When MgGeO3 [R32] is calculated with r2SCAN, the density is 5.02 g/cm³ and the cohesive energy is 5.10 eV/atom. When MgGeO3 (ilmenite, R-3) is measured, the density is 4.97 g/cm³.
We ran r2SCAN on RbSnSb [P6₃mc] and found that its magnetic moment is 0.00 μB/atom.
When Th6PtAu2 [P-62m] is calculated with r2SCAN, the formation energy is -0.56 eV/atom.
We ran HSE06 on NaPb₂IO₆ [Fm3̄m] and found that its calculated least direct gap is 4.28 eV, its calculated band gap with spin-orbit coupling is 3.86 eV, its density is 8.04 g/cm³ and its energy above competing phases is 39 meV/atom.